Computed values

| crystal | symmetry | case | theory | remark | result |
|---|---|---|---|---|---|
| CoCaSi | P4/nmm | - | HSE06 | doubtful: it includes the strain energy of another functional's geometry | formation energy -0.35 eV/atom |
| Zr6BiSb | Pm-3 | - | r2SCAN | - | density of states within about 0.4 eV of the Fermi level 1.249 states/eV per atom |
| langasite-type Ca3Al3Si2NbO14 | - | germanium atom occupying an aluminum lattice site, 1 in 6 | r2SCAN | - | net spin moment of the cell 1 μB; largest spin moment on one atom 0.240 μB |
| Pt4HfS4Se6 | C2/m | 2D slab, 1 layer | rVV10 | - | theoretical smallest direct gap 1.144 eV |